formula & space group & case & functional & volume [Å³/atom] \\
\hline
La5IrPb3 & P63/mcm & - & r²SCAN & 33 \\
Na2MnF4 & Pbam & - & r²SCAN & 13 \\
Ra2BiTaO6 & P3m1 & - & HSE06 & 21 \\
Cs2FeGeSe4 & C2 & - & r²SCAN & 35 \\
Ti5WSi4 & P4/m & - & r²SCAN & 15 \\
GaTeF7 & P1 & - & r²SCAN+rVV10 & 13 \\
YFeI & P-3m1 & no spin & r²SCAN+rVV10 & 26 \\
FeSc2CrN4 & C2 & - & HSE06+D3 & 10 \\